DFT results

Within ωB97M-V/SMD//B3LYP-D4 with no outer waters, [Zn(C₁₀H₁₂N₂O₈)(OH)]3- (solvent: water) (distorted octahedral, singlet, ligand bound by 2 amine N and 3 carboxyl O; ligand, in any protonation state: ethylenediaminetetraacetate) is found to have a WBI(Zn–O_carboxyl) of 0.10, a lowest Zn–N(amino) Wiberg bond order of 0.08, a max WBI(Zn–N_amine) to the ligand of 0.09 and a WBI(Zn–OH) of 0.20.